Computed values

crystal  symmetry  theory  result
Nb6Co16Ge7  Fm-3m  r²SCAN  field gradient Vzz (Nb) 1.62 ×10²¹ V/m²; field gradient's asymmetry (Nb) 0.00; quadrupole coupling size (Nb) 12.5 MHz; highest NQR line (Nb) 2.09 MHz
PtZn4  I4/m  r²SCAN  field gradient Vzz (Zn) 3.59 ×10²¹ V/m²; field gradient's asymmetry (Zn) 0.88; quadrupole coupling size (Zn) 10.6 MHz; highest NQR line (Zn) 2.86 MHz
RaLuCuSe3  Cmcm  r²SCAN+rVV10  field gradient Vzz (Cu) -0.84 ×10²¹ V/m²; field gradient's asymmetry (Cu) 0.47; quadrupole coupling size (Cu) 4.48 MHz; highest NQR line (Cu) 2.32 MHz
Hf2Mo3Cr  R-3m  r²SCAN  field gradient Vzz (Hf) -3.52 ×10²¹ V/m²; field gradient's asymmetry (Hf) 0.00; quadrupole coupling size (Hf) 287 MHz; highest NQR line (Hf) 61.5 MHz; field gradient Vzz (Mo) -3.78 ×10²¹ V/m²; field gradient's asymmetry (Mo) 0.88
Hf3ZrN  Immm  r²SCAN  field gradient Vzz (Zr) 4.69 ×10²¹ V/m²; field gradient's asymmetry (Zr) 0.13; quadrupole coupling size (Zr) 20.0 MHz; highest NQR line (Zr) 5.97 MHz; field gradient Vzz (N) -0.33 ×10²¹ V/m²; field gradient's asymmetry (N) 0.65
Cr3Si-type Nb3Os  -  r²SCAN  field gradient Vzz (Nb) 11.6 ×10²¹ V/m²; field gradient's asymmetry (Nb) 0.00; quadrupole coupling size (Nb) 90.0 MHz; highest NQR line (Nb) 15.0 MHz; field gradient Vzz (Os) 0.00 ×10²¹ V/m²
Y3ZrSb5  P63/mcm  r²SCAN+rVV10  field gradient Vzz (Y) -1.72 ×10²¹ V/m²; field gradient's asymmetry (Y) 0.75; field gradient Vzz (Zr) -7.38 ×10²¹ V/m²; field gradient's asymmetry (Zr) 0.00; quadrupole coupling size (Zr) 31.4 MHz; highest NQR line (Zr) 9.42 MHz
FeIn2S4  I-42m  r²SCAN+rVV10  field gradient Vzz (S) -8.58 ×10²¹ V/m²; field gradient's asymmetry (S) 0.54; quadrupole coupling size (S) 14.4 MHz; highest NQR line (S) 7.55 MHz